DFT results

a single Co adatom on clean Ge(100)-p(2×2) with buckled dimers (including any reaction with the surface) was studied in DFT (PBEsol) (remark: the same calculation in r2SCAN+rVV10 missed its lab check; may include a change of the surface itself; an atom lies within the surface; it reacts with the surface, and a lower structure may well be missing), where its binding energy against the free atom (positive if bound) equals 5.64 eV.
a near-interface V_C for SiO₂ on polar-face 4H-SiC (model 3) (3.2 Å into the 4H-SiC from interface 2, the C face, (000-1), of 4H-SiC against SiO2, at a site bonded to 4 Si) was studied in HISS (remark: one site in one model; a nearby site is lower; a lower state of another sort isn't counted; includes a wider rearrangement of the stack; the carrier is trapped on other atoms nearby; involves a charge that breaks a bond of the interface's own; the same calculation in HSE06 missed its lab check), where its effective correlation energy U (charge 0) equals 2.21 eV.
Within hybrid DFT (HSE06), barium at the hafnium position neighboring lithium at an interstitial site (Ba_Hf–Liᵢ) in m-hafnium oxide (charge 0, spin 1/2, about C1 symmetry, nucleus: O with 1 O at 2.06 Å and 3 Hf at 2.13 to 2.30 Å, with the most spin) (remark: this charge is never the stable one) is found to have an isotropic ¹⁷O hyperfine coupling a of -78.1 MHz, an axial ¹⁷O hyperfine coupling b (A∥ = a + 2b) of -98.8 MHz, a quadrupole coupling eQVzz/h of ¹⁷O of -8.83 MHz, a field-gradient asymmetry η of 0.16, a net spin on the atom (in its Voronoi cell) of 0.600 electrons and a net s spin on the atom (in its PAW sphere) of 0.014 electrons.
Within HISS, gallium at the aluminum position neighboring an oxygen vacancy (GaAl–VO) in α-alumina (net spin 1 μB at charge +1 and 0 μB at charge 0) (remark: one charge is never the lowest (negative U); such values missed their lab check) is found to have a relaxation energy (charge +1, from the geometry of charge 0) of 1.95 eV, a Huang Rhys factor (charge +1, from the geometry of charge 0) of 55, an effective phonon energy (charge +1, along the +1/0 configuration coordinate) of 30 meV, a relaxation energy (charge 0, from the geometry of charge +1) of 1.97 eV, a Huang Rhys factor (charge 0, from the geometry of charge +1) of 57 and an effective phonon energy (charge 0, along the +1/0 configuration coordinate) of 29 meV.
Within r2SCAN+rVV10, a shorted capacitor of polar (Pca21) Hf0.5Zr0.5O2 (001) between Rh(111) electrodes (8 cation planes thick, ordered alloy, fcc Rh strained to fit the film, abrupt single-domain model, polarization counted from cubic fluorite) (remark: this method missed its lab check; the electrode is strained by up to 5.4%; includes any change in the interface's bonding) is found to have a change in the electron barrier on polarization switching (pointing away from the electrode minus toward it) of -0.56 eV and an effective screening length of -0.041 Å.
Silver at the zinc position neighboring nitrogen at the oxygen position (AgZn–NO) in zinc oxide (charge +2, C1 but nearly Cs symmetry, local vibrational mode: the only one, mainly a stretch of O-N) was studied in RPBE at r2SCAN's lattice (remark: its lab check passed, but had no case like this), where its harmonic wavenumber equals 1339 cm-1.
An O atom (bonded to 2 In and 2 Ga; 2.63 Å from the defect) at an O vacancy with one H 2.1 Å away (charge -1; as H on metal; the missing O was bonded to 1 In and 2 Ga; the metals nearest to the vacant site are Ga at 1.6 Å, Ga at 1.6 Å, In at 2.3 Å, Ga at 3.5 Å and Ga at 3.8 Å) in a-InGaZnO (In:Ga:Zn = 2:3:1) was studied in LAK on r2SCAN geometries (remark: such values missed their lab check; a learned potential made the glass; metals trap two of the electrons, and in HSE06 such forms are almost never as stable as charge +1; the sign means little, as η is near 1), where its quadrupole coupling C_Q of ¹⁷O equals 2.04 MHz.
The reaction (O)2Zr(C5H5)(NMe2)* + H2O → (O)2Zr(C5H5)(OH)* + HNMe2 (co-reactant's ligand exchange; following O-H* + ZrCp(NMe2)3 → O-Zr(C5H5)(NMe2)2* + HNMe2 and then O-H* + O-Zr(C5H5)(NMe2)2* → (O)2Zr(C5H5)(NMe2)* + HNMe2; the grafted Zr is bonded to two O of the surface) on non-crystalline SiO₂ bearing 4.1 surface OH groups per nm² (1.45 nm² cell) was studied in r2SCAN+rVV10 (remark: not checked against measurements; one patch of a glass that a learned potential made; the reference surface relaxed to a lower form), where its adsorption energy before reaction (negative if bound) equals -0.69 eV, its reaction energy (from the separated reactants to the separated products) equals -0.31 eV, its reaction energy (from the separated reactants to the separated products, at the best site found) equals -0.39 eV, its reaction energy (from the separated reactants to the adsorbed products, before desorption) equals -1.05 eV and its desorption energy of the gaseous product equals 0.74 eV.
Within PBEsol on r2SCAN geometries, substitutional yttrium (YMo) in molybdenum (space group Im-3m, no. 229) (remark: not checked against measurements) is found to have a solution energy (against bulk Y) of 1.39 eV.
a Ga dangling bond (backed by two As and one O) with added NH2 near the interface of Al2O3 on cation-terminated In0.5Ga0.5As(001) (0.3 Å into the In0.5Ga0.5As from interface 2, the lower cation-terminated (001) face of In0.5Ga0.5As against Al2O3) was studied in HISS (remark: one site in one model; shallow levels aren't counted; a lower structure may be missing; the passivant also bonds to other atoms), where its stable charge across the gap of In0.5Ga0.5As equals 0.00 e.
NF₃ on the clean rutile SnO₂(110) surface (coverage 0.78 per nm², intact) was studied in rev-vdW-DF2//r2SCAN+rVV10 (remark: not checked against measurements; depends on the slab's thickness; at best metastable, as a reacted form is lower in r2SCAN+rVV10), where its adsorption energy (negative if bound) equals -0.36 eV.
One impact of a neutral 25 eV Ar atom on Si(111) bearing one H on each top Si atom, 7.8 per nm² of these then exchanged for Br (incident along the normal, aimed at a point 0.1 Å from the highest Si atom, on a line that passes 0.10 Å from Br 2.2 Å above the top and 0.10 Å from Si at the top, slab at 0 K) was studied in RPBE on r2SCAN geometries (remark: not checked against measurements; one trajectory, not a mean), where its lasting energy change (of the relaxed slab and whatever left it, at rest, over the untouched slab and the free projectile) equals 6.12 eV.